180° domain wall of (100) orientation in Hf0.5Zr0.5O2 in its polar orthorhombic Pca2_1 structure, with the tetragonal pattern kept and the polar layers shifted by half a cell, cations ordered in planes that alternate along c, at -1% biaxial strain across the polar axis by LDA on r²SCAN+rVV10 geometries (remark: not checked against measurements) → domain-wall migration barrier for a one-step shift of the whole wall, with O staying in its cation tetrahedron 2.8 mJ/m²